Computed values

At the DFT-r2SCAN level, intermetallic Y₆Mg₅Sn [Cmmm] shows a plasma frequency of 2.66 eV, a rms Fermi velocity of 2.86 ×10⁵ m/s, a resistivity times mean free path of 21.3 ×10⁻¹⁶ Ω m², a lowest plasma frequency of 2.30 eV, a highest plasma frequency of 3.08 eV and a resistivity times mean free path along best axis of 16.8 ×10⁻¹⁶ Ω m².

At the DFT-HSE06 level, Ca₂(O₂)F₂ [C2/m] shows a calculated band gap of 5.81 eV.